Q: What does MACE-MPA-0 (machine-learned potential) give for the (001) face of orthorhombic Hf-Zr-In compound HfZr5In6 (space group Immm) (6.6 Å slab)?
A: The γ_surf is 1.21 J m⁻².

Q: What does DFT-r2SCAN give for the (110) surface of VPd2Cu (space group P4/mmm) (7.7 Å film)?
A: The γ_surf is 1.93 J m⁻².

Q: What does DFT-r2SCAN give for the (001) face of tetragonal Mn-Ni compound MnNi2 (space group I4_1/amd) (10.8 Å slab)?
A: The γ_surf is 2.09 J m⁻².

Task: estimate the GAM result for the (110) face of cubic Cu-In-Sn compound CuInSn (space group F-43m) (17.8 Å slab) (remark: doubtful: it includes the strain energy of another functional's geometry).
Answer: γ_surf 0.37 J m⁻²

Task: estimate the vdW-DF-cx result for the (100) face of tetragonal Mg-Pt-Ga compound MgPtGa3 (space group I4mm) (7.6 Å slab) (remark: doubtful: it includes the strain energy of another functional's geometry).
Answer: γ_surf 1.09 J m⁻²

Q: What does DFT (LDA) give for the (110) surface of V4CrCo (space group P4/mmm) (8.2 Å film) (remark: doubtful: it includes the strain energy of another functional's geometry)?
A: The γ_surf is 3.10 J m⁻².

Task: estimate the r2SCAN+D3(BJ) result for the (10-10) face of Hf2AlC MAX phase (space group P6_3/mmc) (11.2 Å slab) (remark: doubtful: it includes the strain energy of another functional's geometry).
Answer: γ_surf 2.83 J m⁻²

Q: What does r2SCAN+rVV10 give for the (11-20) face of trigonal SrCoSeO6 (space group P312) (7.3 Å slab) (remark: doubtful: it includes the strain energy of another functional's geometry)?
A: The γ_surf is 0.94 J m⁻².